At the PBE level, sphalerite (SZn) (+2% biaxial strain in the (111) plane, other dimensions held) shows a total energy per atom referenced to zero strain of 7.509 meV per atom and a mean in-plane stress σ∥ (positive = tensile) of 3.070 GPa.

According to GFN1-xTB (tight binding), an isolated sheet of S2Zr (+4.8% uniaxial strain in its plane, at right angles to a shortest lattice vector) has a softest optical mode frequency at q = 0 (negative if unstable) of 126.3 cm^-1.

According to PBE+rVV10L, FeMn3Zn4 in P4/mmm, No. 123 (+3% biaxial strain in the (001) plane, other dimensions held) has a near-Fermi-level density of states (DOS, window half-width ≈ 0.2 eV) of 0.667 states/eV per atom, a degree of spin polarisation around EF of -45.43 % and a maximum site-projected spin moment of 3.029 μ_B.

According to PBEsol, Si5Ge3 in P-43m has a compression modulus of 84 GPa.

According to RPBE+D3+SOC, AgAlO2 in R3m, No. 160 (remark: doubtful) has a hole effective mass (harmonic mean over directions) of 1.454 m_0.

At the HSE06@PBE level, O8PbSi2Sn in Imm2, No. 44 shows a calculated bandgap of 3.03 eV.

According to RPBE, PSn2 in I41/amd, No. 141 (+2.25% biaxial strain in the (001) plane, other dimensions held) has a near-Fermi-level density of states (DOS, window half-width ≈ 0.2 eV) of 0.392 states/eV per atom.

At the PBE level, O6PbRu2Sr in I-42m, No. 121 shows a near-Fermi-level density of states (DOS, window half-width ≈ 0.2 eV) of 0.490 states/eV per atom, a degree of spin polarisation around EF of -33.00 % and a maximum site-projected spin moment of 1.230 μ_B.